amorphous InGaZnO4 with 6.9 OH per nm², O atom (in C5HF6O2; bonded to C, and to Ga of the surface; one of 2 alike) of reacted hexafluoroacetylacetone (enol) (split into C5HF6O2 (on Ga) and H (on O)), coverage 0.86 per nm² by PBEsol ΔSCF on r2SCAN+rVV10 geometries (remark: not checked against measurements; one small patch, and a learned potential made the glass; the surface is metastable, as it has a lower form; other products may be lower) → core-level O 1s binding-energy shift (relative to O bonded to C in gaseous Hhfac) -1.82 eV